[r2SCAN+SOC] TiAl3-type Pd3Ta: DOS within ~0.2 eV of EF = 0.335 states/eV per atom, average Fermi velocity = 5.545 10⁵ m/s
[r2SCAN] orthorhombic GaCu2AgS4 [Pmn2_1, #31]: enthalpy of formation = -0.42 eV/atom
[HSE06] tetragonal Ru3Ti5 [P4/mmm, #123], +2.4% equibiaxial strain in (100): theoretical bandgap = 0.00 eV
[r2SCAN] orthorhombic Zr3MgO [Cmcm, #63]: Debye temperature ΘD from the average sound velocity = 434.7 K
[PBEsol] trigonal IrCoF6 [P3, #143] (remark: doubtful): DOS within ~0.4 eV of EF = 0.615 states/eV per atom, relative energy vs. R-3 ordering = 23.54 meV atom⁻¹
[MACE-MPA-0 (machine-learned potential)] RuPd5 [C2/m]: enthalpy of formation = 0.11 eV/atom
[r2SCAN+D3(BJ)] C14H8S6 [P21/c], at 4 GPa: d_max from C to its first coordination shell = 1.430 Å, volume change = -15.63 %
[PBEsol] orthorhombic Al4Zr3 [Immm, #71]: enthalpy of formation = -0.48 eV/atom
[LDA+U] rhombohedral FeLa2LiO6 [R-3, #148], +1.5% uniaxial deformation along [0001] (remark: not the ground state): volume = 10.7 Å³ per atom
[rev-vdW-DF2] trigonal NbHf2S3Te3 [P3m1, #156]: volume = 24.5 Å³ per atom
[LDA] tetragonal CsIF [I4/mmm, #139]: average electron effective mass = 0.76 m_0
[PET-OMat-S (machine-learned potential)] hexagonal SnCuLa3Se7 [P6_3, #173]: enthalpy of formation = -1.42 eV/atom
[AM05] Pb3In2O6 [I4/mmm]: directionally averaged hole effective mass (harmonic mean) = 1.266 m_0
[HSE06] rhombohedral Cd6S5Te [R3, #146], +1% strain along [1-100], no Poisson relaxation: mean NN distance = 2.581 Å, shortest Cd–neighbor distance in the first coordination shell = 2.543 Å, d_max from Cd to its first coordination shell = 2.798 Å
[PET-MAD-S 1.6 (machine-learned potential)] α-ThSi2-type lanthanum disilicide: volume = 21.5 Å³ per atom
[rev-vdW-DF2] monoclinic HfSeTe [C2, #5] (remark: doubtful: it relaxed to a cell whose proportions differ from the given one's by over 8%): volume = 28.8 Å³ per atom
[HSE06] trigonal TlSrO6Br [P312, #149] (remark: doubtful: two programs disagree under PBEsol): enthalpy of formation = -0.59 eV/atom
[HSE06] triclinic PtNi3La4O10 [P-1, #2], -3% equibiaxial strain in (001): d_max from Ni to its first coordination shell = 2.099 Å, lattice strain Δd/d0 of the (001) planes = 3.379 %
[PET-OMat-S (machine-learned potential)] hexagonal lithium disulfide [P6_3/mmc, #194], +4.5% biaxial strain in (0001), no Poisson relaxation: E(ε) − E(0) = 17.45 meV atom⁻¹, mean in-plane stress σ∥ (positive = tensile) = 3.555 GPa
[PBEsol] trigonal CdTlSbBr6 [P312, #149]: enthalpy of formation = -0.87 eV/atom
[TASK] triclinic Li2HPS4 [P1, #1], -1% uniaxial deformation along [100]: theoretical bandgap = 3.60 eV
[PET-MAD-S 1.6 (machine-learned potential)] tetragonal GaAl4N4As [I-4m2, #119]: enthalpy of formation = -1.05 eV/atom
[optPBE-vdW] tetragonal AlFe2BiO6 [P4/mmm, #123]: volume = 11.0 Å³ per atom
[r2SCAN] tetragonal HfScP2 [P4/mmm, #123]: enthalpy of formation = -1.57 eV/atom
[r2SCAN] monoclinic ordered Mg0.5Zn0.5O [C2/m, #12], at 8 GPa: volume = 9.1 Å³ per atom
[HSE06] AlBi3Mo4N12 [C2]: mean distance between the aluminum site and the 6 closest atoms = 2.134 Å
[PBEsol] MnFe14Si [Cmmm]: volume = 10.8 Å³ per atom
[LDA] monoclinic Au2AgPd4 [C2/c, #15] (remark: doubtful: it includes the strain energy of another functional's geometry): enthalpy of formation = -0.03 eV/atom
[r2SCAN] Ca2HfTiO6 [I4/m]: theoretical bandgap = 3.45 eV
[r2SCAN] monoclinic ordered CsRbAuP0.5As0.5 [Pm, #6], fixed Cs2Rb2Ag2PAs cell (remark: doubtful): average electron effective mass = 0.33 m_0
[PBEsol] monoclinic Al2HgCu2S5 [Cm, #8], ordered, space group Cm, 53% unlike pairs: theoretical density = 4.617 g/cm³, mean NN distance = 2.265 Å, lattice constant a = 6.624 Å, b-axis lattice constant = 19.14 Å, cell length c = 6.561 Å, conventional unit-cell parameter β = 110.4 deg
[PBEsol+DMFT] tetragonal Al4CoIr2 [P4/mmm, #123], fixed Cu2CoAl4 cell: theoretical bandgap = 0.00 eV